DFT results

Crystal & Symmetry & System & Functional & Remark & Result & expt. \\
\hline
ordered Hf$_{0.5}$Zr$_{0.5}$O$_2$ & Pc & - & GLLB-SC & - & computed smallest direct gap 7.382 eV & - \\
lutetium orthotantalate & I$\bar{4}$m2 & - & r2SCAN & doubtful & mean electron effective mass 0.52 electron masses & - \\
alpha-beryllium monoxide & - & [11$\bar{2}$0] axis strained uniaxially by +3% & PBEsol & - & lowest optical phonon at the zone centre (negative if imaginary) 321.1 cm⁻¹; mean electronic relative permittivity 3.131 & unstrained BeO (wurtzite, P63mc): electronic permittivity = 3 \\
bismuth monotelluride & P$\bar{3}$m1 & +0.8% (0001) biaxial strain & LDA & - & computed band gap 0.00 eV & - \\
ordered CdS$_{0.5}$Se$_{0.5}$ & P3m1 & - & PBEsol & doubtful: it includes the strain energy of another functional's geometry & formation energy -0.59 eV per atom & - \\
lithium scandium oxide & P4$_1$2$_1$2 & - & PBEsol & - & lowest optical phonon at the zone centre (negative if imaginary) 81.04 cm⁻¹; mean electronic relative permittivity 3.466; long-wavelength refractive index (mean over directions) 1.862; birefringence (extraordinary less ordinary index) -0.067 & - \\
ordered Ga$_{0.5}$Al$_{0.5}$As$_{0.5}$P$_{0.5}$ & Cm & [100] axis strained uniaxially by -1.5% & PBEsol & - & mean electron effective mass 0.37 electron masses & - \\
GeSi2O6 & C2 & - & HSE06@PBE & - & computed smallest direct gap 6.867 eV & - \\
Pb$_5$C$_4$Ge & R3m & - & LDA & - & volume 20.8 Å³ per atom & - \\
ScGaAl2Se6 & R3 & - & r2SCAN & - & hole mass (harmonic mean over directions) 0.859 m_e & - \\
ordered Ni$_3$Ga$_{0.5}$Al$_{0.5}$ & P4/mmm & at p = 1.5 GPa & PET-OMat-S (machine-learned potential) & - & volume 11.2 Å³ per atom & - \\
ordered MoS$_{0.5}$Se$_{1.5}$ & - & isolated sheet, uniaxial strain ε$_{xx}$ = +1.5%, x ∥ shortest lattice vector & MACE-MPA-0 (machine-learned potential) & - & energy relative to the unstrained cell 2.326 meV/atom; uniaxial stress, positive in tension 1.557 N/m & - \\
YInB2N4 & Cm & - & PBE & - & shortest distance from N to its first shell of neighbours 1.431 Å; longest distance from N to its first shell of neighbours 2.088 Å & - \\
WVO$_4$ & I$\bar{4}$m2 & F$_{222}$ starting geometry & LAK & - & net magnetic moment 0.47 μB per atom & - \\
HfSn$_2$S$_4$Se$_2$ & - & isolated sheet, biaxial in-plane strain ε = +1.2% & PBE & doubtful & electron affinity 5.75 eV & - \\
Pt6GeSi2 & P31m & - & MACE-MPA-0 (machine-learned potential) & - & shear modulus (Hill average) 40.36 GPa; Young's modulus (Hill average) 112.7 GPa; Poisson's ratio (Hill average) 0.396; longitudinal speed of sound in a polycrystal 3.860 km/s; transverse speed of sound in a polycrystal 1.603 km/s; elastic Debye temperature 217.7 K & - \\
PbGe$_7$ & P3m1 & at p = 1 GPa & GFN1-xTB (tight binding) & - & volume 25.8 Å³ per atom & - \\
LiLaSb$_2$O$_7$ & I$\bar{4}$m2 & -4.5% (001) biaxial strain & LDA & - & lattice constant a 3.700 Å; lattice constant c 20.77 Å; density 5.856 g/cm³; mean distance to the nearest neighbour 2.028 Å; shortest distance from La to its first shell of neighbours 2.585 Å; longest distance from La to its first shell of neighbours 2.616 Å & - \\
aluminum orthotantalate & Cmmm & - & LDA & doubtful: it includes the strain energy of another functional's geometry & formation energy -3.34 eV per atom & - \\
B$_6$P$_3$AsSb$_2$ & Pm & - & SevenNet-0 (machine-learned potential) & - & volume 14.3 Å³ per atom & - \\
CaGe$_2$O$_5$ & P$\bar{1}$ & [010] axis strained uniaxially by +1.5% & r2SCAN & - & computed band gap 2.98 eV & - \\
MgZnTe2 & R3m & - & PBE0@PBE & - & computed band gap 2.90 eV & - \\
NbSiC$_2$ & P6$_3$mc & - & PET-MAD-S 1.6 (machine-learned potential) & - & shear modulus (Hill average) 80.10 GPa; Young's modulus (Hill average) 211.5 GPa; elastic constant C11 320.4 GPa; elastic constant C12 76.65 GPa; elastic constant C13 173.0 GPa; elastic constant C33 298.8 GPa & - \\
Co2Cu3 & R-3m & +1% biaxial strain in the (0001) plane & PET-OMat-S (machine-learned potential) & - & energy relative to the unstrained cell 2.356 meV/atom; mean in-plane stress, positive in tension 3.278 GPa & - \\